First-principles data

Within WC, RhPt3 [P4/mmm] is found to have a ⟨vF⟩ of 3.270 10⁵ m/s.

K2BaSrI6 [R3] was studied in PET-MAD-S 1.6 (machine-learned potential), where its lowest q = 0 optical phonon frequency ν_opt (minus sign if imaginary) equals 24.97 cm^-1.

Al3B2As4Sb [R3m] was studied in LDA, where its electronic density of states near the Fermi level (within about 0.2 eV) equals 0.083 states/eV per atom.

Within HISS, ZrIrNiSi2 [I-4m2] is found to have a volume of 14.2 A^3/atom.

HfZr2TiO8 [P-42m] (biaxially strained by +1% in the (100) plane, cell otherwise fixed) was studied in optPBE-vdW, where its E(ε) − E(0) equals 3.131 meV atom⁻¹ and its average in-plane stress (σxx + σyy)/2 (tensile > 0) equals 4.810 GPa.

CoNiZn2 [P4/mmm] was studied in PBEsol, where its volume equals 11.3 A^3/atom.

Cd3Zn2Se2Te3 [Imm2] (biaxially strained by +2% in the (010) plane, cell otherwise fixed) was studied in HSE12+SOC, where its computed E_gap equals 1.35 eV.

Hf2MoPt [Fm-3m] was studied in AM05+SOC, where its electronic density of states near the Fermi level (within about 0.2 eV) equals 0.347 states/eV per atom.